With DFT-LDA, we obtain for P42/nmc Hf$_{0.5}$Zr$_{0.5}$O$_{2}$ containing 6.25 cation% La, 3.12 cation% Ce and compensating vacancies on 1.56% of O sites (no applied stress, one SQS realization with cell contents Zr$_{15}$Hf$_{14}$La$_{2}$CeO$_{63}$) (remark: not checked against measurements) a smallest pseudocubic lattice constant of 5.066 Å, an intermediate pseudo-cubic cell parameter of 5.084 Å and a longest pseudocubic lattice parameter of 5.116 Å.

Calculations on the reaction Al(CH3CH(CH2)CH3)2I* → Al(CH3CH(CH2)CH3)2* + I* on Al/Sc-terminated Al3Sc(111) with harmonic transition-state theory on optB88-vdW//rev-vdW-DF2 (remark: the same calculation in rev-vdW-DF2 missed its lab check on barriers) yield a log₁₀(k_−1/s⁻¹), reverse step, per site with θ = 1 for each reacting adsorbate, T = 300 °C of 9.9 and a log₁₀ of the surface reaction probability per collision from the gas phase at 300 °C of 0.0.

Calculations on an O atom (bonded to 2 Ga and 2 Zn at 1.86 to 2.08 Å) in amorphous multicomponent oxide with In, Ga and Zn cations in a mole ratio of 3:1:2 (defect-free quenched configuration #2) with LAK on r2SCAN geometries (remark: such values missed their lab check; a learned potential made the glass) yield a ¹⁷O QCC (C_Q) of -3.19 MHz.

With r2SCAN+rVV10 with spin–orbit coupling, we obtain for the S interstitial defect inside an unsupported 2H-WS$_{2}$ monolayer with 2% in-plane biaxial tensile strain (remark: the same atoms are lower as another defect; one charge is never the lowest in HSE06 (negative U); such values missed their lab check) a charge-state transition level (0/−1) referenced to the VBM of 1.94 eV, a charge-state transition level (0/−1) under the CBM of -0.52 eV and a defect level ε(0/-1) with respect to the vacuum level of -3.85 eV.

Calculations on t-phase Hf$_{0.5}$Zr$_{0.5}$O$_{2}$ (P42/nmc) with 6.25% La (cation-site basis) and 1.56% compensating O vacancies (O-site basis) (coherent with the (111) plane of the polar phase at -3% biaxial strain, in its own most stable orientation, one SQS supercell (Hf$_{15}$Zr$_{15}$La$_{2}$O$_{63}$)) with GGA-PBEsol (remark: the same calculation in r2SCAN+rVV10 missed its lab check; the tetragonal cell is distorted, and is tetragonal only on average; functionals disagree widely) yield a mean strain-clamped static permittivity, electronic plus ionic of 25.4, a clamped out-of-plane static dielectric constant, with the fourfold axis tilted about 55° from the normal of 24.7, a lowest eigenvalue of the clamped static dielectric tensor of 18.8, an intermediate principal component of the static permittivity tensor (clamped) of 27.9 and a maximum principal value of the clamped static dielectric tensor (constant strain) of 29.3.

With r2SCAN+rVV10 with spin–orbit coupling, we obtain for Fe on Mo's site in free-standing monolayer 2H-MoSe2 (remark: such values missed their lab check) a charge-state transition level (0/−1) referenced to the VBM of 1.04 eV, a charge-state transition level (0/−1) under the CBM of 0.43 eV, a defect level ε(0/-1) with respect to the vacuum level of -4.45 eV, a charge-state transition level (−1/−2) referenced to the VBM of 1.92 eV, a charge-state transition level (−1/−2) under the CBM of -0.46 eV and a defect level ε(-1/-2) with respect to the vacuum level of -3.56 eV.

With ωB97M-V//PBE0-D3(BJ), we obtain for the gas-phase reaction Te(SiMe3)2 + NH3 → Te(SiMe3)(NH2) + SiHMe3 (remark: not checked against measurements; the barrier from the reactants' complex may be much higher) a one-step barrier height in enthalpy at 298 K with respect to the free reactants of 319.2 kJ mol⁻¹, a G$_{TS}$ − ΣG(separated reactants) at 298 K and 1 bar, one step of 357 kJ mol⁻¹, a G$_{TS}$ − ΣG(separated reactants) at 500 K and 1 bar, one step of 385 kJ mol⁻¹ and a G$_{TS}$ − ΣG(separated reactants) at 700 K and 1 bar, one step of 413 kJ mol⁻¹.

Calculations on one F atom replacing one O atom in amorphous In-Ga-Zn oxide (In:Ga:Zn atomic ratio 2:1:3) (charge -1, as a fluoride ion, with two electrons trapped near it, with F bonded to Zn at 2.01 Å, Zn at 2.12 Å, Zn at 2.23 Å, Zn at 2.29 Å) with r²SCAN (remark: a learned potential made the glass; in a larger cell the conduction band may take its electrons) yield an ω$_{max}$ of the defect (harmonic, host fixed) of 371 cm⁻¹ and a Bader charge on that F atom of -0.82 e.